Within r²SCAN+rVV10, Ba2ZnSbTe5 (space group Cmc21) is found to have a computed band gap including spin-orbit coupling of 0.00 eV. CsTlMn2Br6 (space group No. 15) was studied in r²SCAN+U+rVV10, where its cell volume per atom equals 35.2 Å3/atom. Mn2O(PO4) (space group No. 62) was studied in HSE06, where its computed electronic band gap equals 2.05 eV. Within r2SCAN, NaGdO2 (space group No. 141) is found to have a modulus of rigidity (G) of 55.7 GPa, a Young's modulus E of 141 GPa, a Poisson's ratio ν of 0.26, a theoretical density of 6.22 g/cm³, a K of 89.6 GPa and an A^U of 0.72. Within r2SCAN, LaMg2Al10 (space group No. 69) is found to have an unscreened Drude plasma frequency ħω_p of 6.14 eV, a minimum principal-axis bare plasma energy ħω_p,min of 5.57 eV, an energy of the lowest-lying plasmon of 14.00 eV, a localised surface plasmon Q factor (−ε1/ε2) for 633 nm light of 1.2, a solar-weighted absorptance of an optically thick sample of 18 % and a daylight transmittance of a 10 nm film of 12 %. Within HSE06, Rb2LiAlBr6 (space group No. 164) is found to have a computed Eg (direct) of 4.34 eV and a computed band gap including spin-orbit coupling of 4.31 eV. Within r2SCAN, Y5Al3C4 (space group P4/mbm) is found to have a CIELAB lightness of 70, an a* of 0.00, a b* value of 4 and a CIELAB chroma C* of 4. Within r2SCAN, Eu2H2BrCl (space group No. 99) is found to have an average QTAIM atomic volume of Eu of 19.7 Å^3, an average QTAIM atomic volume of H of 9.9 Å^3, an average QTAIM atomic volume of Br of 31.6 Å^3 and an average QTAIM atomic volume of Cl of 27.7 Å^3.